Relaxed structures from a DFT study of a free-standing (101) film of 6 cation layers cut from tetragonal (P42/nmc) Hf0.5Zr0.5O2; indexed on a 3.6 × 3.6 × 5.2 Å cell, Hf and Zr in alternate planes, 1×2 cell, bare, doped with 2 Y for Hf and 1 O vacancy per 90 Å² cell

They can include metastable forms, forms that only their symmetry keeps from distorting, and reference structures, such as a clean host or a free molecule. Many lattices were held, and may come from another functional. Learned potentials proposed many of the starting structures, and made any amorphous part.

A film (22 Hf, 95 O, 2 Y and 24 Zr atoms), relaxed in r2SCAN+rVV10:
143
Lattice="7.1594 0 0 7.1594 12.5941 0 0 0 30.9" pbc="T T F"
O 3.819 0.151 6.984
O 6.923 6.473 7
O 10.554 6.494 7.039
O 0.124 0.215 7.07
O 5.234 3.707 7.271
O 8.833 3.688 7.288
O 9.026 10 7.275
O 12.637 9.997 7.275
Hf 3.46 4.641 7.891
Hf 7.02 4.644 7.908
Hf 7.251 10.933 7.897
Hf 10.839 10.931 7.912
Zr 5.196 1.382 7.964
Zr 1.584 1.463 8.002
Zr 5.519 7.713 7.966
Zr 9.109 7.738 7.981
O 10.829 8.617 8.544
O 3.471 2.241 8.579
O 7.025 2.323 8.575
O 7.244 8.559 8.577
O 5.258 5.83 8.812
O 8.809 5.849 8.791
O 9.071 12.15 8.789
O 12.592 12.113 8.834
O 3.466 4.414 9.937
O 7.245 10.716 9.937
O 7.077 4.433 9.973
O 10.785 10.719 9.984
O 1.673 1.672 10.232
O 5.418 7.972 10.223
O 9.033 7.972 10.221
O 5.285 1.652 10.253
Hf 3.487 2.543 10.815
Hf 7.049 2.562 10.828
Zr 8.951 5.673 10.848
Hf 7.225 8.834 10.825
Hf 10.809 8.843 10.823
Zr 8.912 11.96 10.844
Zr 5.381 5.682 10.866
Zr 12.483 11.976 10.884
O 7.169 6.584 11.409
O 7.127 0.217 11.488
O 3.527 0.263 11.453
O 10.746 6.53 11.466
O 5.289 3.785 11.692
O 8.892 3.775 11.708
O 8.956 10.071 11.715
O 12.594 10.072 11.704
O 3.542 2.364 12.903
O 7.068 2.357 12.888
O 7.185 8.647 12.918
O 10.78 8.658 12.877
O 5.396 5.922 13.183
O 8.925 5.94 13.179
O 8.932 12.196 13.229
O 12.474 12.205 13.213
Hf 3.543 0.509 13.773
Hf 7.127 0.487 13.775
Zr 5.348 3.62 13.794
Zr 8.937 3.648 13.783
Hf 7.156 6.783 13.782
Hf 10.741 6.774 13.779
Zr 8.926 9.935 13.788
Zr 12.51 9.9 13.785
O 3.554 4.55 14.302
O 7.147 4.473 14.415
O 7.131 10.782 14.381
O 10.73 10.735 14.459
O 1.726 1.765 14.627
O 9.018 8.043 14.648
O 5.335 1.725 14.665
O 5.343 8.014 14.656
O 3.498 0.316 15.815
O 7.173 0.275 15.843
O 7.197 6.63 15.814
O 10.734 6.605 15.885
O 5.29 3.933 16.073
O 8.987 3.909 16.143
O 8.893 10.146 16.157
O 12.548 10.113 16.154
Zr 5.345 1.547 16.732
Zr 1.757 1.602 16.706
Hf 7.116 4.701 16.719
Zr 5.355 7.883 16.733
Zr 8.94 7.907 16.693
Hf 7.125 11.033 16.728
Hf 10.738 11.025 16.705
Hf 3.57 4.749 16.753
O 7.11 2.517 17.051
O 10.721 8.791 17.311
O 3.577 2.428 17.384
O 7.158 8.698 17.432
O 12.459 12.24 17.504
O 5.477 5.994 17.58
O 8.873 6.013 17.629
O 8.971 12.262 17.566
O 7.024 4.397 18.818
O 3.625 4.706 18.803
O 7.175 10.884 18.837
O 10.684 10.898 18.869
O 1.576 1.764 19.022
O 5.284 8.111 19.07
O 5.527 1.719 19.16
O 9.015 8.193 19.19
Zr 5.438 5.757 19.645
Zr 9.012 5.944 19.639
Zr 8.905 12.11 19.591
Y 3.528 2.673 19.745
Hf 7.102 8.907 19.676
Y 12.522 12.105 19.749
Zr 10.744 9.043 19.763
Hf 7.154 2.666 19.9
O 7.187 6.736 19.94
O 10.811 6.677 20.432
O 3.316 0.451 20.649
O 8.895 4.063 20.574
O 7.34 0.379 20.721
O 5.357 3.829 20.743
O 12.555 10.022 20.687
O 8.927 10.446 20.783
O 7.335 8.625 21.719
O 5.606 6.064 21.898
O 10.586 8.791 21.899
O 7.332 2.644 22.028
O 8.945 6.172 22.109
O 12.426 12.197 22.101
O 3.319 2.667 22.199
Hf 11.025 6.858 22.5
Zr 8.954 4.129 22.574
Hf 7.01 0.58 22.701
Hf 3.594 0.674 22.669
Zr 5.429 3.785 22.738
Zr 12.36 10.085 22.68
Zr 8.833 9.89 22.794
Hf 7.207 7.061 22.965
O 7.108 10.972 23.248
O 10.598 10.983 23.315
O 1.726 0.607 23.366
O 3.709 4.927 23.359
O 5.375 1.752 23.466
O 7.165 4.815 23.519
O 5.354 8.049 23.515
O 8.559 8.22 23.916

A film (22 Hf, 95 O, 2 Y and 24 Zr atoms), relaxed in r2SCAN+rVV10:
143
Lattice="7.1594 0 0 7.1594 12.5941 0 0 0 30.9" pbc="T T F"
O 0.325 0.212 7
O 10.473 6.531 7
O 3.681 0.316 7.198
O 7.085 6.612 7.167
O 5.323 3.747 7.338
O 8.829 3.781 7.309
O 9.11 10.077 7.312
O 12.603 10.058 7.329
Hf 7.088 4.706 7.926
Hf 10.847 10.994 7.939
Zr 1.674 1.42 8.011
Hf 3.473 4.73 7.975
Zr 9.103 7.741 7.998
Hf 7.296 11.019 7.987
Zr 5.197 1.566 8.087
Zr 5.568 7.86 8.057
O 3.476 2.472 8.605
O 7.29 8.776 8.566
O 7.1 2.267 8.678
O 10.837 8.586 8.675
O 5.202 5.934 8.803
O 12.744 12.227 8.825
O 8.941 5.867 8.884
O 8.977 12.152 8.91
O 7.053 4.494 9.942
O 10.876 10.801 9.957
O 3.563 4.517 10.088
O 7.21 10.796 10.112
O 5.532 8.029 10.246
O 1.785 1.693 10.309
O 5.248 1.722 10.275
O 8.982 8.008 10.271
Hf 3.503 2.638 10.873
Hf 7.111 2.608 10.869
Zr 5.393 5.72 10.875
Zr 9.021 5.762 10.941
Hf 7.267 8.913 10.861
Hf 10.825 8.887 10.877
Zr 12.532 12.003 10.895
Zr 8.932 12.04 10.962
O 10.8 6.73 11.396
O 7.137 0.389 11.459
O 3.583 0.249 11.602
O 7.194 6.541 11.572
O 8.828 3.83 11.719
O 9.138 10.106 11.748
O 5.425 3.821 11.751
O 12.471 10.097 11.779
O 3.538 2.48 12.91
O 7.241 8.75 12.874
O 7.136 2.415 13.018
O 10.788 8.683 13.069
O 5.304 5.967 13.194
O 9.094 5.965 13.19
O 8.868 12.203 13.245
O 12.601 12.21 13.257
Hf 3.583 0.53 13.792
Hf 7.155 0.554 13.814
Zr 5.392 3.695 13.834
Zr 8.958 3.679 13.833
Hf 7.189 6.801 13.752
Zr 8.985 9.92 13.843
Hf 10.786 6.839 13.917
Zr 12.533 9.936 13.853
O 7.178 4.673 14.221
O 10.755 10.928 14.388
O 3.596 4.584 14.526
O 1.886 1.739 14.636
O 7.183 10.687 14.57
O 5.21 1.759 14.655
O 5.604 8.006 14.664
O 8.835 7.981 14.654
O 7.143 0.485 15.839
O 3.531 0.38 15.913
O 7.209 6.587 15.976
O 10.805 6.996 16.04
O 8.762 3.743 16.121
O 5.584 3.753 16.165
O 9.247 9.895 16.299
O 12.268 9.894 16.305
Zr 1.765 1.588 16.705
Zr 5.333 1.614 16.735
Zr 8.884 7.762 16.725
Y 3.601 4.707 16.832
Zr 5.548 7.82 16.78
Y 7.168 11.011 16.824
Hf 10.741 11.145 16.789
Hf 7.204 4.722 16.964
O 7.251 8.748 17.439
O 3.52 2.456 17.459
O 7.14 2.264 17.635
O 12.494 12.274 17.61
O 5.482 5.931 17.707
O 8.952 5.902 17.687
O 8.944 12.298 17.732
O 10.805 10.728 18.793
O 9.262 8.184 18.911
O 5.276 8.386 18.915
O 7.264 4.428 19.002
O 3.658 4.598 19.054
O 7.05 10.873 19.084
O 5.182 1.657 19.239
O 1.776 1.741 19.496
Hf 7.35 8.882 19.647
Hf 6.998 2.501 19.748
Zr 12.407 12.045 19.673
Zr 5.512 5.674 19.784
Zr 9.101 5.842 19.84
O 7.248 6.798 19.835
Zr 8.748 12.091 19.846
Hf 3.525 2.728 19.895
Hf 10.816 9.031 19.998
O 10.97 6.79 20.42
O 6.946 0.412 20.513
O 3.481 0.083 20.592
O 8.963 10.117 20.608
O 5.432 3.777 20.657
O 9.211 4.044 20.847
O 12.304 10.312 20.886
O 7.168 8.664 21.69
O 7.325 2.59 21.812
O 5.668 5.985 21.925
O 8.995 6.426 21.923
O 3.698 2.372 21.952
O 10.598 8.76 22.045
O 8.667 12.195 22.105
Hf 3.882 6.799 22.538
Hf 3.304 0.413 22.639
O 12.43 12.44 22.584
Hf 7.046 0.789 22.747
Zr 9.102 3.613 22.813
Zr 5.63 3.768 22.777
Zr 8.725 9.931 22.778
Hf 7.299 7.033 22.927
Zr 12.333 10.061 22.889
O 3.707 4.775 23.286
O 7.42 4.768 23.43
O 6.989 10.709 23.514
O 10.515 10.962 23.458
O 1.834 1.685 23.601
O 5.346 7.949 23.555
O 5.915 2.157 23.828
O 8.524 8.243 23.9

A film (22 Hf, 95 O, 2 Y and 24 Zr atoms), relaxed in r2SCAN+rVV10:
143
Lattice="7.1594 0 0 7.1594 12.5941 0 0 0 30.9" pbc="T T F"
O 0.313 0.21 6.998
O 10.455 6.527 7
O 3.666 0.317 7.196
O 7.066 6.61 7.165
O 5.305 3.746 7.34
O 8.811 3.78 7.31
O 9.095 10.078 7.311
O 12.59 10.059 7.328
Hf 7.07 4.707 7.927
Hf 10.833 10.994 7.937
Zr 1.655 1.42 8.01
Hf 3.454 4.729 7.976
Zr 9.089 7.741 7.998
Hf 7.282 11.018 7.986
Zr 5.177 1.568 8.088
Zr 5.554 7.859 8.056
O 3.456 2.472 8.609
O 7.276 8.773 8.566
O 7.082 2.264 8.68
O 10.822 8.586 8.671
O 5.188 5.935 8.804
O 12.726 12.228 8.824
O 8.921 5.868 8.885
O 8.963 12.154 8.911
O 7.034 4.491 9.944
O 10.861 10.8 9.955
O 3.547 4.518 10.087
O 7.195 10.797 10.109
O 5.515 8.033 10.245
O 1.767 1.693 10.315
O 5.23 1.722 10.277
O 8.971 8.012 10.271
Hf 3.484 2.64 10.878
Hf 7.093 2.607 10.873
Zr 5.379 5.718 10.876
Zr 9.007 5.763 10.942
Hf 7.253 8.913 10.86
Hf 10.811 8.889 10.875
Zr 12.514 12.007 10.892
Zr 8.912 12.044 10.963
O 10.786 6.729 11.4
O 7.116 0.387 11.463
O 3.567 0.246 11.605
O 7.179 6.544 11.566
O 8.815 3.832 11.72
O 5.405 3.819 11.754
O 9.12 10.111 11.75
O 12.457 10.102 11.778
O 3.514 2.475 12.915
O 7.223 8.751 12.873
O 7.127 2.413 13.019
O 10.773 8.687 13.064
O 5.294 5.973 13.194
O 9.076 5.974 13.187
O 8.851 12.21 13.25
O 12.583 12.209 13.268
Hf 3.564 0.529 13.801
Hf 7.136 0.556 13.825
Zr 5.38 3.698 13.841
Zr 8.946 3.675 13.837
Hf 7.175 6.804 13.751
Zr 8.968 9.925 13.842
Zr 12.513 9.943 13.848
Hf 10.771 6.841 13.909
O 7.168 4.672 14.216
O 10.734 10.925 14.394
O 3.581 4.592 14.515
O 7.166 10.687 14.574
O 1.867 1.741 14.657
O 5.199 1.761 14.655
O 5.586 8.013 14.665
O 8.821 7.989 14.653
O 3.528 0.379 15.921
O 7.117 0.486 15.852
O 7.195 6.585 15.969
O 10.788 6.993 16.038
O 5.563 3.772 16.144
O 8.765 3.758 16.123
O 9.233 9.891 16.318
O 12.25 9.897 16.321
Zr 1.754 1.606 16.732
Zr 5.327 1.607 16.736
Zr 8.866 7.767 16.721
Y 3.593 4.716 16.828
Zr 5.53 7.813 16.771
Y 7.133 11.01 16.827
Hf 10.727 11.149 16.808
Hf 7.187 4.712 16.959
O 7.225 8.738 17.445
O 3.53 2.464 17.455
O 7.118 2.318 17.608
O 5.476 5.932 17.71
O 8.937 5.909 17.696
O 8.92 12.294 17.705
O 12.469 12.287 17.655
O 10.749 10.738 18.816
O 9.225 8.181 18.915
O 5.243 8.361 18.913
O 7.255 4.454 19
O 3.65 4.602 19.057
O 7.033 10.856 19.076
O 5.207 1.686 19.264
O 1.778 1.783 19.385
Hf 7.312 8.884 19.64
Hf 7.023 2.527 19.749
Zr 12.418 12.067 19.748
Zr 5.492 5.685 19.789
Zr 9.071 5.833 19.834
Zr 8.777 12.067 19.788
Hf 3.522 2.722 19.865
O 7.23 6.807 19.89
Hf 10.782 9.019 19.99
O 7.019 0.414 20.44
O 10.935 6.781 20.435
O 3.442 0.161 20.515
O 8.937 10.109 20.611
O 5.448 3.803 20.672
O 9.164 4.034 20.831
O 12.289 10.262 20.853
O 7.126 8.714 21.712
O 7.316 2.543 21.817
O 3.686 2.396 21.922
O 5.649 6.009 21.942
O 8.977 6.42 21.964
O 10.557 8.76 22.049
O 8.709 12.197 22.073
O 12.422 12.458 22.267
Hf 3.861 6.791 22.546
Hf 3.313 0.442 22.594
Hf 7.028 0.703 22.707
Zr 9.083 3.597 22.806
Zr 5.616 3.718 22.775
Zr 8.731 9.971 22.761
Hf 7.281 7.058 22.905
Zr 12.349 10.03 22.854
O 3.697 4.763 23.283
O 7.382 4.716 23.43
O 6.968 10.871 23.449
O 10.574 10.995 23.426
O 1.862 1.682 23.589
O 5.318 7.984 23.559
O 5.842 2.038 23.778
O 8.455 8.314 23.902
